- MnFe2ZnN in P4/mmm: PBEsol+DMFT highest long-lived on-site d-electron moment in the paramagnetic (PM) phase 1.849 μ_B, maximum short-time (τ = 0) d-shell moment 2.572 μ_B
- Ru5Rh in R32, (10-10) surface, 8.1 Å film: HISS (remark: doubtful: it includes the strain energy of another functional's geometry) surface energy per unit area 3.72 J/m2